Computed values

At the DFT (r2SCAN) level, a (010) slab of CuHgInTe3 [#8] (t_film = 6.7 Å) shows an E_vac − E_VBM of 4.90 eV.
At the DFT (r2SCAN) level, a (100) slab of Cd5S3SeTe [#44] (t_film = 4.3 Å) shows an E_vac − E_VBM of 5.49 eV.
According to rVV10, a 2D sheet of Mo3S2Se3Te [#8] (1L) (remark: doubtful) has an E_vac − E_VBM of 5.16 eV.
At the hybrid DFT (HSE06) level, the (11-20) surface of KHS [R3m] (9.8 Å film) shows an E_vac − E_VBM of 5.56 eV.
According to optPBE-vdW, a (100) slab of ThNCl (thorium nitride chloride) [#129] (t_film = 12.1 Å) has an E_vac − E_VBM of 4.83 eV.
At the DFT (r2SCAN) level, the (11-20) surface of hexagonal La2O2S [P-3m1] (4.0 Å film) shows an E_vac − E_VBM of 4.76 eV.
According to DFT-PBEsol, the (100) surface of Ba2MgAsSb [Cmc21] (7.1 Å film) has an E_vac − E_VBM of 3.45 eV.
At the hybrid DFT (HSE06) level, the (11-20) surface of NiAs-type MgTe [P63/mmc] (6.3 Å film) shows an E_vac − E_VBM of 5.92 eV.
At the r²SCAN+rVV10 level, a (100) slab of beta-RbCrCl3 (t_film = 18.0 Å) (remark: not the ground state) shows an E_vac − E_VBM of 3.76 eV.
According to DFT (LDA), a (100) slab of In4GaAs4Sb [#119] (t_film = 4.3 Å) has an E_vac − E_VBM of 4.89 eV.
According to hybrid DFT (HSE06), a 2D sheet of SnZnSSe [#156] (1L) (remark: doubtful) has an E_vac − E_VBM of 6.05 eV.
According to MGGAC, a (001) surface slab of Na2TiO3 (ca. 8 Å thick, outermost sodium exchanged for lithium) has an E_vac − E_VBM of 6.75 eV.
According to r²SCAN+rVV10, a 2D sheet of Tl2ZrBr6 [#148] (2 ML) has an E_vac − E_VBM of 6.98 eV.
According to rMGGAC, a (010) slab of SnSeTe [#62] (t_film = 8.0 Å) has an E_vac − E_VBM of 5.14 eV.
According to hybrid DFT (HSE06), a (11-20) slab of HgSnSe [#156] (t_film = 8.3 Å) has an E_vac − E_VBM of 5.02 eV.
At the DFT (r2SCAN) level, a (110) slab of CsAuSe3 [#15] (t_film = 11.0 Å) shows an E_vac − E_VBM of 5.25 eV.
At the TASK level, a (100) slab of MgH2OCl2 [#62] (t_film = 13.2 Å) shows an E_vac − E_VBM of 7.77 eV.
At the DFT (r2SCAN) level, a (11-20) slab of NaCd4As3 [#166] (t_film = 4.4 Å) shows an E_vac − E_VBM of 4.61 eV.
According to hybrid DFT (HSE06), a (001) surface slab of RaCrS2 (thickness: approx. 9 Å, indexing: ordered cell) has an E_vac − E_VBM of 3.36 eV.
According to vdW-DF3-opt2, a sheet of HgPF6Br [P1] (2 layers) (remark: doubtful) has an E_vac − E_VBM of 10.21 eV.
At the vdW-DF-C09 level, a (010) slab of HgZnS2 [#26] (t_film = 6.9 Å) shows an E_vac − E_VBM of 5.68 eV.
According to DFT (r2SCAN), a (010) slab of In2Ga2STe5 [#8] (t_film = 4.2 Å) has an E_vac − E_VBM of 5.82 eV.
At the hybrid DFT (HSE06) level, a (010) surface slab of GaAlN2 (ca. 8 Å thick, outermost gallium exchanged for boron) shows an E_vac − E_VBM of 5.93 eV.
At the DFT (r2SCAN) level, the (100) surface of Ba4As2O [I4mm] (10.1 Å film) shows an E_vac − E_VBM of 2.05 eV.